We ran LAK on r2SCAN geometries on a Zn atom (bonded to 4 O at 1.90 to 2.06 Å) in amorphous Ga-Zn oxide (Ga:Zn = 1:1) (defect-free, quenched sample 8) (remark: such values missed their lab check; a learned potential made the glass) and found that its quadrupole coupling C_Q of ⁶⁷Zn is 25.3 MHz. When Ta substituting for Si at the interstitial-type Frank partial in Si (No. 227) (Burgers vector 1/3⟨111⟩, line along ⟨110⟩, fault plane (111), core structure: 5/7 ring, with every atom fourfold, one defect per 15.4 Å of line) is calculated with r2SCAN meta-GGA (remark: this method missed its lab check), the binding energy to the dislocation (positive if they attract, Fermi level 0.16 eV above the valence band) is 2.13 eV and the binding energy to the dislocation (positive if they attract, Fermi level 0.42 eV above the valence band) is 2.13 eV. When ZrO2 (polar orthorhombic, No. 29) doped with Ca and Ta on 6.25% and 12.5% of the cation sites respectively (stress-free, one quasi-random Zr26Ta4Ca2O64 cell) is calculated with DFT-LDA (remark: not checked against measurements), the mean optical permittivity is 5.51. When a RuAl(110)/Pca2_1-Hf0.5Zr0.5O2(001)/RuAl(110) heterostructure under short-circuit boundary conditions (8 cation planes thick, ordered alloy, CsCl-type RuAl strained to fit the film, abrupt single-domain model, polarization counted from cubic fluorite, with 1 O removed for each outermost cation at its top interface, polarized toward the top interface) is calculated with TASK on r2SCAN+rVV10 geometries (remark: not checked against measurements), the out-of-plane electric field in the film (negative if it opposes the polarization) is -7.1 MV/cm. We ran r2SCAN meta-GGA on amorphous Ga-Zn-O (Ga:Zn = 5:1) containing one interstitial O2 molecule (charge -1, as a superoxide ion, with O bonded to Ga at 2.12 Å, Ga at 2.26 Å, and O bonded to Ga at 2.18 Å) (remark: a learned potential made the glass) and found that its O-O bond length is 1.319 Å, its highest harmonic wavenumber of the defect's atoms, with the host held is 1177 cm-1 and its mean Bader charge of that O is -0.38 e. When an ordered monolayer of the thiol C12H26S (R-SH → RS* + ½ H2, R = dodecyl) on bare tetragonal W2N(001), of the β-Mo2N type (5.46 molecules per nm², 1 per cell) is calculated with optB88-vdW on rev-vdW-DF2 geometries (remark: not checked against measurements; noisy by about 0.05 eV), the work function of the uncoated surface is 4.24 eV. We ran HSE06 on r2SCAN geometries on an O atom (bonded to 3 Ga; 2.95 Å from the defect) at interstitial H (charge -1; as a hydroxyl; nearest metals Ga at 2.3 Å, Ga at 2.5 Å, Ga at 2.5 Å, Ga at 2.6 Å and In at 3.0 Å) in amorphous indium gallium oxide with an atomic In:Ga ratio of 1:2 (remark: such values missed their lab check; a learned potential made the glass; metals trap two of the electrons, and in HSE06 such forms are almost never as stable as charge +1; includes a lasting rearrangement of the glass) and found that its quadrupole coupling C_Q of ¹⁷O is 3.53 MHz. When Cu on Al's site in Ga7AlAs8 (F-43m) (an ordered alloy) is calculated with r2SCAN meta-GGA (remark: the spin is unsure), the unpaired electrons (charge 0) is 2, the unpaired electrons (charge -1) is 1, the unpaired electrons (charge -2) is 0.0, the local moment on the Cu atom (charge 0, in its PAW sphere) is 0.28 μB and the local moment on the Cu atom (charge -1, in its PAW sphere) is 0.18 μB. When an ordered monolayer of the sulfonic acid C6H6O3S (R-SO3H → RSO3* + H*, R = phenyl, H* on a surface anion) on bare tetragonal SrTiO3(001), TiO2-ended (4.95 molecules per nm², 3 per cell) is calculated with BEEF-vdW on rev-vdW-DF2 geometries (remark: this kind of calculation missed its lab check; such changes were mostly too negative), the change in work function on coating (the step in the vacuum level, with no band bending) is -0.82 eV. When N at the Σ3 (111)[1-10] symmetric tilt grain boundary (coherent twin) in fcc Ir (interstitial, 5.21 solute atoms per nm²) is calculated with PBEsol + Landauer transport (remark: the same calculation in r2SCAN missed its lab check on pure metals' clean boundaries; may not be converged), the specific resistance added to the clean boundary's is 0.4 fΩ m², the specific resistance is 0.497 fΩ m², the mean electron reflection probability is 48.8 % and the Landauer conductance per area is 0.9820 ×10¹⁵ S/m². When Si diffusing by the vacancy mechanism in ZrC (No. 225) (on Zr's site, paired with a vacancy of Zr) is calculated with RPBE on r2SCAN geometries (remark: the same calculation in r2SCAN missed its lab check; a lower path may be missing), the activation energy of diffusion at a fixed vacancy concentration is 1.72 eV. We ran r2SCAN+rVV10 on the reaction Ge-Ge + CH3OH → Ge-OCH3 + H-Ge of one molecule with one Ge-Ge bond in GeSe in the amorphous state (at one 2.55 Å bond picked for a low transition state, with the attacked Ge bonded to 1 Se and 3 Ge, and the leaving Ge to 3 Se and 1 Ge at angles of 110°, 110° and 127° to the bond) (remark: barely checked against measurements; a learned potential made the glass; other bonds change too; probably about 0.2 eV too low, to judge by coupled cluster on molecules; the highest of 2 saddles; a higher saddle may lie on the way) and found that its transition-state energy (relative to the free gas and the empty glass) is 1.21 eV and its activation barrier (from the molecule's lowest state beside the bond) is 0.64 eV. When Ga-substituted m-phase ZrO2 (P21/c) with a Ga cation fraction of 6.25% and a compensating O-vacancy fraction of 1.56% (clamped to the polar phase's (001) plane at +3% biaxial strain, in its own lowest orientation, one quasi-random Zr30Ga2O63 cell) is calculated with DFT (PBEsol) (remark: not checked against measurements; the polar phase is strongly distorted), the energy relative to the polar Pca21 film is -101.0 meV per formula unit. When a C atom (bonded to H and 2 C, and to Ga of the surface) of intact adsorbed Pt(MeCp)Me3 on bare GaN(10-10) (coverage 1.01 per nm²) is calculated with HSE06 ΔSCF on r2SCAN+rVV10 geometries (remark: its lab check passed, but had no case like this; partly dissociated, with a bond stretched by over 18%; at best metastable, as a reacted form is lower), the core-level C 1s binding energy (from the vacuum level of the adsorbate-free surface, calibrated to one measured line) is 289.01 eV. When perovskite SrZrO3 with 1 Mg for Zr and 2 Nb for Zr in 8 formula units (lowest arrangement found, stress-free, space group P-1) is calculated with r2SCAN+rVV10 (remark: not checked against measurements), the mean bond length of Sr is 2.694 Å, the shortest bond of Sr is 2.475 Å, the effective coordination number of Sr is 8.5, the largest displacement of Sr from its ideal site is 0.25 Å, the mean bond length of Mg is 2.094 Å and the shortest bond of Mg is 2.035 Å. We ran r2SCAN meta-GGA on SiC (No. 186) (6H polytype, in tension along [2-1-10], other stresses relaxed) (remark: not checked against measurements) and found that its engineering tensile strain at the peak stress is 30 %.